DFT results

formula & case & functional & remark & Fermi level position above the In$_{0.5}$Ga$_{0.5}$As VBM where the stable charge state changes between +2 and +1 [eV] \\
\hline
V_As + F near the Al$_{2}$O$_{3}$/In$_{0.5}$Ga$_{0.5}$As(001) interface with cation termination & In$_{0.5}$Ga$_{0.5}$As side, 4.9 Å from interface 1, i.e. the upper (001) face of In$_{0.5}$Ga$_{0.5}$As with cation termination meeting Al$_{2}$O$_{3}$ & HISS & one site in one model; one charge is only metastable; includes a wider rearrangement of the stack; the same calculation in HSE06 missed its lab check & 0.87 \\